Compound  Space group  Case  Method  Remark  Result
hcp Ru(0001) / Ti-terminated C49 TiSi2(010) junction  -  listed from the bottom up, matched at 12:6 surface cells, strained by up to 1.8%, each crystal's close-packed rows turned from the last one's by 14°  r²SCAN  this method missed its lab check; an idealized interface  Ru/TiSi2 work of adhesion, Ru lower and TiSi2 upper 3.94 J/m2
cubic boron arsenide  No. 216  iron interstitial  HSE06  a lower state may be missing; this method missed its lab check  most positive stable charge state 1 e; q_min (lowest stable charge state) 0.00 e
amorphous Ga-Zn mixed oxide with a molar Ga-to-Zn ratio of 1:2  -  O atom (bonded to 4 Zn; 2.85 Å from the defect) at an O vacancy holding one H (charge -1; as H on metal; the missing O was bonded to 2 Ga and 1 Zn; nearest metals Zn at 1.6 Å, Ga at 1.8 Å, Zn at 3.0 Å, Ga at 3.2 Å and Zn at 3.3 Å)  LAK on r2SCAN geometries  such values missed their lab check; a learned potential made the glass; metals trap two of the electrons, and in HSE06 such forms are almost never as stable as charge +1  C_Q (e²qQ/h) of ¹⁷O -1.89 MHz
alpha-quartz SiO2  P3221  interstitial C, net spin 1 μB at charge +1 and 0 μB at charge 0  r²SCAN  one charge is never the lowest (negative U); the same atoms are lower as another defect; such values missed their lab check  free-to-bound emission linewidth at 0 K (electron capture in charge state +1) 0.73 eV